Simulation summary

rearranged form of bare monoclinic ZrO2(001), recoil ejection of Zr from the surface, kick along the outward normal to the Zr atom, which has 5 Zr-O bonds to the surface and lies 0.92 Å below the highest atom, 1.07 nm² cell at 0 K by r2SCAN molecular dynamics (remark: not checked against measurements; may be off, as the trajectory didn't conserve energy well; the free atom's calculated spin isn't the real one's; it passes close to another atom; from the kinematics of one elastic head-on hit from behind, so not a sputtering threshold) => kinematic minimum of the He ion energy for producing the threshold recoil 75.9 eV, kinematic minimum of the Ne ion energy for producing the threshold recoil 20.6 eV, kinematic minimum of the Ar ion energy for producing the threshold recoil 14.4 eV, kinematic minimum of the Kr ion energy for producing the threshold recoil 12.2 eV, kinematic minimum of the Xe ion energy for producing the threshold recoil 12.6 eV, threshold incident electron energy E_th for knock-on ejection 373 keV
initially bare Ge(100), with buckled dimers (p(2×2)), then modified (added Cl: 6.3 per nm²), recoil ejection of Cl from the surface, kick along the outward normal to the Cl atom, which has 1 Cl-Ge bond to the surface and is outermost, 1.28 nm² cell at 0 K by r2SCAN molecular dynamics (remark: this method missed its lab check on differences between elements' cohesive energies; from the kinematics of one elastic head-on hit from behind, so not a sputtering threshold) => kinematic minimum of the He ion energy for producing the threshold recoil 10.8 eV, kinematic minimum of the Ne ion energy for producing the threshold recoil 4.24 eV, kinematic minimum of the Ar ion energy for producing the threshold recoil 3.94 eV, kinematic minimum of the Kr ion energy for producing the threshold recoil 4.69 eV, kinematic minimum of the Xe ion energy for producing the threshold recoil 5.86 eV, threshold incident electron energy E_th for knock-on ejection 59.8 keV
initially bare Mo(110), then modified (added S: 7.2 per nm²), recoil ejection of S from the surface, kick along the outward normal to the S atom, which has 4 S-Mo bonds to the surface and lies 0.01 Å below the highest atom, 0.84 nm² cell at 0 K by r2SCAN molecular dynamics (remark: this method missed its lab check on differences between elements' cohesive energies; from the kinematics of one elastic head-on hit from behind, so not a sputtering threshold) => kinematic minimum of the He ion energy for producing the threshold recoil 15.7 eV, kinematic minimum of the Ne ion energy for producing the threshold recoil 6.52 eV, kinematic minimum of the Ar ion energy for producing the threshold recoil 6.25 eV, kinematic minimum of the Kr ion energy for producing the threshold recoil 7.72 eV, kinematic minimum of the Xe ion energy for producing the threshold recoil 9.79 eV, threshold incident electron energy E_th for knock-on ejection 83.5 keV
hydrogen-terminated silicon (111) surface (one H per topmost atom) after uptake of 3.5 HCl per square nanometer, recoil ejection of H from the surface, kick along the outward normal to the H atom, which has 1 H-Si bond to the surface and lies 0.20 Å below the highest atom, 1.15 nm² cell at 0 K by r2SCAN molecular dynamics (remark: this method missed its lab check on differences between elements' cohesive energies; from the kinematics of one elastic head-on hit from behind, so not a sputtering threshold) => kinematic minimum of the He ion energy for producing the threshold recoil 6.59 eV, kinematic minimum of the Ne ion energy for producing the threshold recoil 23.4 eV, kinematic minimum of the Ar ion energy for producing the threshold recoil 44.1 eV, kinematic minimum of the Kr ion energy for producing the threshold recoil 90.2 eV, kinematic minimum of the Xe ion energy for producing the threshold recoil 140 eV, threshold incident electron energy E_th for knock-on ejection 1.95 keV
initially bare β-Si3N4(10-10), then modified (2 N replaced by 3 O: 3.0 per nm²), recoil ejection of Si from the surface, kick along the outward normal to the Si atom, which has 2 Si-N and 2 Si-O bonds to the surface and lies 0.88 Å below the highest atom, 1.32 nm² cell at 0 K by r2SCAN molecular dynamics (remark: not checked against measurements; it probably has to squeeze past another atom; from the kinematics of one elastic head-on hit from behind, so not a sputtering threshold) => kinematic minimum of the He ion energy for producing the threshold recoil 47.8 eV, kinematic minimum of the Ne ion energy for producing the threshold recoil 21.4 eV, kinematic minimum of the Ar ion energy for producing the threshold recoil 21.5 eV, kinematic minimum of the Kr ion energy for producing the threshold recoil 27.7 eV, kinematic minimum of the Xe ion energy for producing the threshold recoil 35.9 eV, threshold incident electron energy E_th for knock-on ejection 220 keV
bare hexagonal La2O3(0001), recoil ejection of O from the surface, kick along the outward normal to the O atom, which has 3 O-La bonds to the surface and is outermost, 1.20 nm² cell at 0 K by r2SCAN molecular dynamics (remark: not checked against measurements; from the kinematics of one elastic head-on hit from behind, so not a sputtering threshold) => kinematic minimum of the He ion energy for producing the threshold recoil 15.8 eV, kinematic minimum of the Ne ion energy for producing the threshold recoil 10.3 eV, kinematic minimum of the Ar ion energy for producing the threshold recoil 12.4 eV, kinematic minimum of the Kr ion energy for producing the threshold recoil 18.8 eV, kinematic minimum of the Xe ion energy for producing the threshold recoil 26.1 eV, threshold incident electron energy E_th for knock-on ejection 69.1 keV
amorphous HfO2 surface with 6.7 nm⁻² OH, modified by OH→Br replacement at 3.3 nm⁻², recoil ejection of Br from the surface, kick along the outward normal to the Br atom, which has 2 Br-Hf bonds to the surface and lies 2.00 Å below the highest atom, 1.19 nm² cell at 0 K by r2SCAN molecular dynamics (remark: not checked against measurements; it probably comes clear as an ion, and the cost of making it neutral is counted; a learned potential made the glass; from the kinematics of one elastic head-on hit from behind, so not a sputtering threshold) => kinematic minimum of the He ion energy for producing the threshold recoil 34.1 eV, kinematic minimum of the Ne ion energy for producing the threshold recoil 9.61 eV, kinematic minimum of the Ar ion energy for producing the threshold recoil 6.96 eV, kinematic minimum of the Kr ion energy for producing the threshold recoil 6.19 eV, kinematic minimum of the Xe ion energy for producing the threshold recoil 6.58 eV, threshold incident electron energy E_th for knock-on ejection 190 keV
initially clean Cu(110) surface with S at a coverage of 1.4 × 10¹⁴ cm⁻², recoil ejection of S from the surface, kick along the outward normal to the S atom, which has 5 S-Cu bonds to the surface and is outermost, 0.72 nm² cell at 0 K by r2SCAN molecular dynamics (remark: this method missed its lab check on differences between elements' cohesive energies; from the kinematics of one elastic head-on hit from behind, so not a sputtering threshold) => kinematic minimum of the He ion energy for producing the threshold recoil 13.9 eV, kinematic minimum of the Ne ion energy for producing the threshold recoil 5.78 eV, kinematic minimum of the Ar ion energy for producing the threshold recoil 5.55 eV, kinematic minimum of the Kr ion energy for producing the threshold recoil 6.85 eV, kinematic minimum of the Xe ion energy for producing the threshold recoil 8.69 eV, threshold incident electron energy E_th for knock-on ejection 74.6 keV